First-principles data

With DFT (r2SCAN), we obtain for interstitial B in monoclinic HfO2 (P21/c) (charge +3, C1 symmetry) (remark: the structure may be metastable in r2SCAN) a ⟨d(B–O)⟩ over 2 O neighbors of the defect B of 1.443 angstrom and a total spin magnetic moment of 0 Bohr magnetons.